DFT results

| compound | system | theory | remark | infrared intensity per cell for polarization perpendicular to the surface [km/mol] |
|---|---|---|---|---|
| amorphous SiO2 with 4.1 OH/nm² | band of the Si-O stretch of OH bonded to Si (mixed with the motion of the slab's own bonds; bend of OH bonded to Si; the higher in wavenumber of 2 such; 2 modes per cell) at the reacting site before the step O-H* + O-SiMe2(NMe2)* → (O)2SiMe2* + HNMe2 (earlier: SiMe2(NMe2)2 binds at O-H and loses NMe2 as HNMe2), cell area 1.5 nm² | r²SCAN+rVV10 | not checked against measurements; one small patch, and a learned potential made the glass | 170 |
| clean Si(001)-(2×1) surface | band of the scissor of SiH2 bonded to Cl and Si (one mode per cell) at the reacting site after the step SiH3Cl(g) → SiH2Cl* + H* (at the two atoms of one dimer (bare Si and bare Si)), cell area 2.4 nm² | rev-vdW-DF2 | not checked against measurements; the product may have lower forms | 24 |